| compound | symmetry | case | functional | result | measured |
|---|---|---|---|---|---|
| Rb<sub>3</sub>BaNi<sub>2</sub>Ir<sub>2</sub>O<sub>12</sub> | R3m | - | r²SCAN | heat of formation -1.33 eV/atom | - |
| cobalt titanium nitride (CoTiN) | P4/nmm | (110) slab | r²SCAN | γ<sub>surf</sub> 1.84 J/m² | - |
| sodium magnesium arsenide (NaMgAs) | P4/nmm | - | r²SCAN | crystallographic density D<sub>x</sub> 2.96 g/cm3; energy relative to competing phases -96 meV per atom; cohesive energy E<sub>c</sub> 2.68 eV/atom | - |
| ZnGa2SiO6 | Imma | - | r²SCAN | magnetic moment per atom 0.00 μ_B/atom | - |
| indium tantalum fluoride (InTaF<sub>8</sub>) | P-1 | - | r2SCAN+rVV10 | crystallographic density D<sub>x</sub> 4.89 g/cm3; energy relative to competing phases 18 meV per atom; cohesive energy E<sub>c</sub> 5.02 eV/atom | - |
| zinc indium nitride (Zn<sub>3</sub>In<sub>2</sub>N<sub>4</sub>) | R-3m | - | r²SCAN | mean atomic volume 14.2 A^3/atom | - |
| CrTi2O6 | P-421m | - | r2SCAN+U | shear elastic modulus 112 GPa; Young modulus 290 GPa | - |
| MnAs<sub>2</sub>O<sub>6</sub> | P-31m | - | HSE06 | computed smallest valence-to-conduction band separation at the same k-point 3.76 eV | - |
| Ru<sub>3</sub>Ir intermetallic | Pm-3m | - | r²SCAN | K<sub>0</sub> 348 GPa | - |
| Mn<sub>4</sub>IrPd<sub>3</sub> intermetallic | P4mm | - | r²SCAN | heat of formation -0.36 eV/atom | - |
| magnesium iron ruthenium oxide (Mg<sub>2</sub>FeRuO<sub>6</sub>) | R3 | - | r2SCAN+U | magnetic moment per atom 0.20 μ_B/atom | - |
| MnCo<sub>3</sub>Ga<sub>8</sub> intermetallic | P4/mmm | (221) slab | r²SCAN | γ<sub>surf</sub> 1.26 J/m² | - |
| Ba<sub>2</sub>Sb<sub>2</sub>Te<sub>5</sub> | Pbam | - | r²SCAN | crystallographic density D<sub>x</sub> 5.63 g/cm3; energy relative to competing phases 5 meV per atom; cohesive energy E<sub>c</sub> 3.29 eV/atom | - |
| ZnGeSiO<sub>5</sub> | P-1 | - | r²SCAN | crystallographic density D<sub>x</sub> 4.95 g/cm3; energy relative to competing phases 49 meV per atom; cohesive energy E<sub>c</sub> 5.22 eV/atom | - |
| nickel indium gallium oxide (Ni<sub>2</sub>InGaO<sub>5</sub>) | P-1 | - | r2SCAN+U | computed band gap 1.99 eV | - |
| scandium titanium manganese phosphide (Sc<sub>3</sub>TiMnP<sub>5</sub>) | P-3m1 | - | r2SCAN+rVV10 | heat of formation -1.37 eV/atom | - |
| C11b niobium disilicide | - | - | r²SCAN | crystallographic density D<sub>x</sub> 5.63 g/cm3; energy relative to competing phases 116 meV per atom; cohesive energy E<sub>c</sub> 5.68 eV/atom; density of states at the Fermi energy 0.28 per eV per atom | NbSi2 (hexagonal, P6222): density 5.7 g/cm³ (298 K) |
| GaCr2VN2 | P-6m2 | - | r²SCAN | shear elastic modulus 129 GPa; Young modulus 317 GPa | - |
| potassium lithium sulfide (KLiS) | P4/nmm | - | r2SCAN+rVV10 | crystallographic density D<sub>x</sub> 2.04 g/cm3; energy relative to competing phases -51 meV per atom; cohesive energy E<sub>c</sub> 3.32 eV/atom | - |
| Mn<sub>3</sub>(P<sub>2</sub>S<sub>6</sub>)S | P3m1 | - | r2SCAN+rVV10 | shear elastic modulus 15 GPa; Young modulus 37 GPa | - |
| LiTiFeGa intermetallic | F-43m | - | r²SCAN | largest local moment 2.41 Bohr magnetons; saturation magnetization 0.28 T; absolute DOS spin polarization at E<sub>F</sub> 1 % | - |
| MgNiGe<sub>3</sub>As<sub>4</sub> | P-1 | nonmagnetic calculation | r2SCAN+rVV10 | mean atomic volume 21.0 A^3/atom | - |
| Co<sub>3</sub>Ni intermetallic | I4/mmm | j: 0.45, double counting: fixed, bands: pbesol, kelvin: 600 | PBEsol+DMFT at 600 K with J = 0.45 eV and a fixed double counting | DMFT magnetic-ion character of the band-edge states (lesser of the two edge values, 0 if there is no gap or a broad band defines it) 0.00 % | - |
| rubidium protactinium nitride (RbPaN<sub>2</sub>) | R-3m | - | r²SCAN | mean atomic volume 18.9 A^3/atom | - |